Calculated properties

When TaTiRuO6 (space group No. 102) is calculated with PBEsol, the net magnetic moment is 0.11 μB/atom.

When Cr2WCo5 (space group Cmmm) is calculated with SOGGA, the net magnetic moment is 0.04 μB/atom.

When Mn4P3 (space group No. 12) (under 6 GPa pressure) is calculated with PBEsol (remark: doubtful: the cells may be in different spin or electronic states, so their differences needn't come from the stated change), the net magnetic moment is 0.41 μB/atom.

When Cu3SF8 (space group No. 21) is calculated with r2SCAN, the net magnetic moment is 0.08 μB/atom.

When LiNi8 (space group No. 139) is calculated with PBEsol+SOC, the net magnetic moment is 0.49 μB/atom.

We ran BEEF-vdW on SnMnS4 (space group No. 10) (FM spin arrangement) and found that its net magnetic moment is 0.49 μB/atom.

When MnRbSe2 (space group No. 119) is calculated with PBEsol, the net magnetic moment is 1.00 μB/atom.

We ran HSE06 on VZr2HfN4 (space group No. 8) (uniaxial strain ε = -1.5% along [100]) and found that its net magnetic moment is 0.00 μB/atom.

We ran LDA on Mn6Te5S (space group No. 146) (uniaxial strain ε = +0.8% along [11-20]) and found that its net magnetic moment is 0.00 μB/atom.

When CoTeMoO6 (space group No. 18) is calculated with r2SCAN+rVV10 (remark: not the ground state), the net magnetic moment is 0.33 μB/atom.

We ran PBEsol on AgCo4Rh3 (space group No. 25) and found that its net magnetic moment is 1.06 μB/atom.

We ran LDA (VWN) on Ir5Co (space group Amm2) (spins up-up-down-down) and found that its net magnetic moment is 0.00 μB/atom.